First-principles data

r2SCAN+rVV10 gives PuBr2Cl3 [Cm] a calculated band gap of 0.84 eV.
r2SCAN+rVV10 predicts that P6_3/m Sr3GaN3(0001)/P6_3mc ZnS(0001)A [4H polytype] has a work of separation of 1.35 J/m², a shortest distance across of 2.12 Å and an interface dipole of -2.34 eV.
r2SCAN gives Sc2Co2Ge [C2/c] a magnon bandwidth of 1050 meV and a fastest magnon speed of 100 km/s.
HSE06 gives Cr incorporated on the Ga sublattice in Ga3Al2P3S3 [Pmm2, #25] (Wyck. 2h, x/a = 0.5, y/b = 0.17, z/c = 0.49) a transition level above valence band (+1/0) of 0.08 eV, a transition level below conduction band (+1/0) of 2.59 eV, a transition level above valence band (0/-1) of 1.19 eV, a transition level below conduction band (0/-1) of 1.48 eV, a transition level above valence band (-1/-2) of 2.34 eV and a transition level below conduction band (-1/-2) of 0.33 eV.
r2SCAN gives Zr2Au2Zn15 [R-3m, #166] a field gradient Vzz (Au) of -3.91 ×10²¹ V/m² and a field gradient's asymmetry (Au) of 0.00.
r2SCAN gives Sc6Co5Cu [Immm] a magnon bandwidth of 562 meV.
G0W0@HSE06 gives KV2O4(IO3)3 [Ima2, #46] (r²SCAN-relaxed geometry) a calculated least direct gap of 3.41 eV.
r2SCAN+rVV10 gives Cs2Hg2PtBr8 [C2/m, #12] a quadrupole coupling size (Hg) of 437 MHz and a highest NQR line (Hg) of 221 MHz.
r2SCAN+rVV10 shifted to the HSE06 gap predicts that GeTeBr [C2/m, #12] has a direct absorption at 589 nm of 23 per μm.
r2SCAN+U predicts that gillespite-type SrCrSi4O10 (temp. 300 K) has a frequency below which heat is carried in 100 nm grains (50%) of 122 cm-1.
r2SCAN predicts that HfZr2Au [P4/mmm, #123] has a field gradient Vzz (Hf) of -1.12 ×10²¹ V/m², a quadrupole coupling size (Hf) of 91.2 MHz and a highest NQR line (Hf) of 19.5 MHz.
r2SCAN + spin-orbit coupling predicts that LaYCo2Si2 [P4mm, #99] has an orbital moments (spins along c, Co) of 0.040 μB and an orbital moments (spins along [1 −1 0], Co) of 0.038 μB.
HSE06 predicts that a Ge self-interstitial in Ca4GeP4 [P4_2/nmc, #137] (remark: further charges may be stable) has a transition level above valence band (+1/0) of 0.78 eV and a transition level below conduction band (+1/0) of 0.03 eV.
r2SCAN gives ThFeAsN [P4/nmm] a vibrational free energy (298 K) of -2 meV/atom.
HSE06 + spin-orbit coupling gives BaNi2S4 [P2_1/m, #11] a undoped Seebeck coefficient with scattering by density of states (900 K) of -664 μV/K.
r2SCAN + spin-orbit coupling predicts that CrFe5Ni6 [C2/m, #12] has a magnetic anisotropy constant of 0.20 MJ/m³, a magnetic anisotropy energy of 0.014 meV per magnetic atom, a magnetic anisotropy field of 0.40 T, a magnetic hardness parameter of 0.39 and a bound on the energy product of 281 kJ/m³.
r2SCAN with HSE06 band edges predicts that Hf incorporated on the Ga sublattice in ZnInGaO4 [R3m, #160] (under the most favorable growth conditions for the defect) (remark: further charges may be stable) has a formation energy with Fermi level in mid gap of -0.41 eV.
r2SCAN gives Y2Ni2Ir [C2/c] a field gradient Vzz (Ir) of -15.2 ×10²¹ V/m², a field gradient's asymmetry (Ir) of 0.12, a quadrupole coupling size (Ir) of 300 MHz and a highest NQR line (Ir) of 151 MHz.
r2SCAN predicts that DyIrGe2 [Immm, #71] has a field gradient Vzz (Ir) of -15.3 ×10²¹ V/m², a field gradient's asymmetry (Ir) of 0.75, a quadrupole coupling size (Ir) of 302 MHz and a highest NQR line (Ir) of 164 MHz.
r2SCAN with HSE06 band edges predicts that H at an interstitial site in Na4AgF5 [Immm, #71] (under the most favorable growth conditions for the defect) has a formation energy with Fermi level at valence band top (charge +1) of 0.83 eV.
r2SCAN predicts that iridium-193 Mössbauer spectra of La2NiIr3 [R-3m, #166] has a quadrupole splitting (Ir) of -4.47 mm/s, a field gradient Vzz (Ir) of -28.1 ×10²¹ V/m² and a field gradient's asymmetry (Ir) of 0.44.
r2SCAN+rVV10 with HSE06 band edges gives Hf incorporated on the Bi sublattice in BiF5 [I4/m, #87] (at the chemical potentials of the host's decomposition phases) a formation energy with Fermi level at valence band top (charge 0) of 2.10 eV and a formation energy with Fermi level at valence band top (charge -1) of 4.83 eV.
r2SCAN gives a neutral Y-site vacancy in Sr6YRh(BO3)6 [R-3, #148] (Y-rich limit) (remark: ends as Sr on Y's site beside a vacancy of Sr) a formation energy of 11.98 eV.
HSE06 + spin-orbit coupling gives p-type carriers in Cu2SnO3 [Imm2, #44] a Seebeck coefficient at 600 K (doping 1e+18 per cm³) of -18 μV/K, a Seebeck coefficient at 600 K (doping 1e+19 per cm³) of -16 μV/K, a Seebeck coefficient at 600 K (doping 1e+20 per cm³) of 4 μV/K and a Seebeck coefficient at 600 K (doping 1e+21 per cm³) of 82 μV/K.